Computed values

Compound & System & Functional & Remark & Result \\
\hline
SiCl$_{4}$ on θ = 0.5 ML O (threefold hollows, 2×1) on Mo(110) & coverage 0.89 per nm², intact & r2SCAN+rVV10 & not checked against measurements; at best metastable, as a reacted form is lower in r2SCAN+rVV10 & E$_{slab}$+ads − E$_{slab}$ − E$_{ads}$,free -0.55 eV \\
NH3 adsorbed on Si0.5Ge0.5(100)-(2×1), with one Cl on each dimer atom & coverage 0.82 per nm², intact & r2SCAN+rVV10 & not checked against measurements; one random arrangement of the alloy & E$_{slab}$+ads − E$_{slab}$ − E$_{ads}$,free -0.53 eV \\
surface-bound TaI$_{5}$ on aluminum-terminated Al$_{3}$Ta(110) & - & rev-vdW-DF2 & this method missed its lab check; some starts fell apart, so it may be short-lived & chemisorption or physisorption energy (negative if bound) -2.69 eV; E$_{f}$ [reference phases: Ta(s), HI(g), H$_{2}$(g)] -6.06 eV \\
WCl$_{5}$ on Si(100)-(2×1) bearing an OH–H pair on every dimer in the same-side (non-alternating) arrangement along the row & coverage 0.85 per nm², intact & RPBE-D3//r2SCAN+rVV10 & not checked against measurements & E$_{slab}$+ads − E$_{slab}$ − E$_{ads}$,free -1.24 eV \\
ZrCl4 adsorbed on β-Si3N4(0001) with 6.0 OH and 6.0 NH per nm² & coverage 0.67 per nm², intact & rev-vdW-DF2//r2SCAN+rVV10 & not checked against measurements; the surface is metastable, as it has a lower form; a bond of the surface opens & E$_{slab}$+ads − E$_{slab}$ − E$_{ads}$,free -1.19 eV \\
SiMe3(NMe2) adsorbed on hydroxylated rutile SnO2(110), with 4.7 terminal OH and 4.7 bridging OH per nm² & coverage 0.78 per nm², intact & ωB97M-V//r2SCAN+rVV10 & not checked against measurements; depends on the slab's thickness & E$_{slab}$+ads − E$_{slab}$ − E$_{ads}$,free -0.77 eV \\
1,3-dimethylimidazol-2-ylidene adsorbed on amorphous SiO2 with 4.1 F per nm² & coverage 0.69 per nm², intact & rev-vdW-DF2//r2SCAN+rVV10 & not checked against measurements; one small patch, and a learned potential made the glass; the surface is metastable, as it has a lower form & E$_{slab}$+ads − E$_{slab}$ − E$_{ads}$,free -1.42 eV \\
TiF$_{4}$ adsorbed on the bare (111) facet of Ir & coverage 0.98 per nm², intact & vdW-DF2 & the same calculation in r2SCAN+rVV10 missed its lab check & E$_{slab}$+ads − E$_{slab}$ − E$_{ads}$,free 0.11 eV \\
SiBr(CH$_{3}$)$_{3}$_ads on tungsten (110) & - & optB88-vdW//rev-vdW-DF2 & the same calculation in rev-vdW-DF2 missed its lab check & chemisorption or physisorption energy (negative if bound) -0.84 eV; formation energy relative to CH$_{4}$(g), SiH$_{4}$(g), HBr(g) and H$_{2}$(g) -1.19 eV \\
Cr(CO)$_{6}$ adsorbed on the hydroxylated α-Al$_{2}$O$_{3}$ (0001) surface (15.3 bridging OH nm⁻²) & coverage 0.73 per nm², intact & rev-vdW-DF2//r2SCAN+rVV10 & not checked against measurements & E$_{slab}$+ads − E$_{slab}$ − E$_{ads}$,free -0.37 eV \\
EtSH adsorbed on bare hexagonal La2O3(0001) & coverage 0.83 per nm², intact & rev-vdW-DF2//r2SCAN+rVV10 & not checked against measurements; at best metastable, as a reacted form is lower in r2SCAN+rVV10 & E$_{slab}$+ads − E$_{slab}$ − E$_{ads}$,free -0.52 eV \\
HCN* on Si-terminated TiSi$_{2}$(021) (C49 phase, cell with a < c < b) & - & r2SCAN+rVV10//rev-vdW-DF2 & the same calculation in rev-vdW-DF2 missed its lab check & chemisorption or physisorption energy (negative if bound) -2.01 eV; energy of formation from CH$_{4}$(g), NH$_{3}$(g) and H$_{2}$(g) 1.57 eV \\
CH$_{3}$CH$_{2}$CH$_{3}$ on the Ni/Si-terminated NiSi(010) surface (b < a < c setting) & - & optB88-vdW//rev-vdW-DF2 & the same calculation in rev-vdW-DF2 missed its lab check & chemisorption or physisorption energy (negative if bound) -0.39 eV; formation energy relative to CH$_{4}$(g) and H$_{2}$(g) 0.95 eV \\
HF adsorbate on a hydroxylated TiO$_{2}$(001) anatase surface with a terminal OH coverage of 4.7 per nm² & coverage 0.78 per nm², intact & RPBE-D3//r2SCAN+rVV10 & not checked against measurements; the real surface's reconstruction is left out; at best metastable, as a reacted form is lower in r2SCAN+rVV10 & E$_{slab}$+ads − E$_{slab}$ − E$_{ads}$,free -0.57 eV \\
RuCp2 adsorbed on bare Ge(100), with buckled dimers (p(2×2)) & coverage 0.78 per nm², intact & RPA+rSE@PBEsol//r2SCAN+rVV10 & not checked against measurements; partly dissociated, with a bond stretched by over 18% & E$_{slab}$+ads − E$_{slab}$ − E$_{ads}$,free -1.22 eV \\
AlMe2Cl adsorbed on bare monoclinic WO3(001) & coverage 0.92 per nm², intact & rev-vdW-DF2//r2SCAN+rVV10 & not checked against measurements; counts from the monomer, though the vapour can be largely dimers; at best metastable, as a reacted form is lower in r2SCAN+rVV10 & E$_{slab}$+ads − E$_{slab}$ − E$_{ads}$,free -1.54 eV \\